rev-vdW-DF2//r²SCAN+rVV10 run on amorphous Ta2O5 with 4.7 OH per nm², reaction C3H9Si* + H2O → C3H10OSi + H* at a full inhibitor layer of (dimethylamino)trimethylsilane (bound by SiMe3(NMe2) + H* → SiC3H9* + C2H7N; 3.9 per nm²), 1.27 nm² cell (remark: r2SCAN+rVV10 missed its lab check on layers' densities and losses; one patch of a glass that a learned potential made; the slab has a lower form) finished: adsorbed-product state energy with respect to the isolated reactants = -0.27 eV, overall energy change of reaction from isolated reactants to isolated products = 0.55 eV, reaction energy for desorption of the gaseous product = 0.82 eV
RPBE//rev-vdW-DF2 run on H transfer from H2O* to Me-amd* to form HMe-amd* and OH* on Ru(10-11), HMe-amd: N,N'-dimethylacetamidine, Me-amd: N,N'-dimethylacetamidinate (remark: not checked against measurements) finished: energy change of the surface reaction, each species adsorbed on its own = -0.16 eV
RPBE//rev-vdW-DF2 run on BO* → B* + O* on Ru/Si-terminated CsCl-type RuSi(110) (remark: not checked against measurements) finished: energy change of the surface reaction, each species adsorbed on its own = 1.69 eV
RPBE//r²SCAN+rVV10 run on Si0.5Ge0.5(100)(2×1) with one H per dimer atom, etch step H(g) → H (on its neighbour Si), with the surface's Ge-Si parted (the first reaction of H• near the Ge-Si back bond of (*Si)2GeH2; once the site has reacted with 1 H2), at a site where one Si atom starts bonded to Si at 2.36, Ge at 2.38, Ge at 2.39, Ge at 2.40 Å, 1.22 nm² cell (remark: not checked against measurements; one random arrangement of the alloy) finished: E(product) − E(separated reactants) = -0.96 eV